First-principles data

Compound  Space group  Case  Theory  Remark  Result
WRuP$_{2}$  Pmn2$_{1}$  +1.5% shear strain between [100] and [001]  DFT-PBEsol  -  electronic density of states near the Fermi level (within about 0.2 eV) 0.608 states/eV per atom; energy difference ΔE with respect to the unstrained lattice 1.130 meV/atom; τ$_{shear}$ 1.774 GPa
TiVGe$_{2}$Si$_{2}$  F222  -  DFT-PBE  -  electronic density of states near the Fermi level (within about 0.2 eV) 0.348 states/eV per atom
HfVS$_{4}$  P$\bar{3}$m1  -1.2% biaxial strain in the (0001) plane  rev-vdW-DF2  doubtful  electronic density of states near the Fermi level (within about 0.2 eV) 0.258 states/eV per atom; spin polarization around the Fermi energy 70.49 %; maximum local spin moment 1.047 Bohr magnetons; energy difference ΔE with respect to the unstrained lattice 3.179 meV/atom
MgPt$_{2}$In$_{3}$  R3m  -  DFT-PBE  -  electronic density of states near the Fermi level (within about 0.2 eV) 0.444 states/eV per atom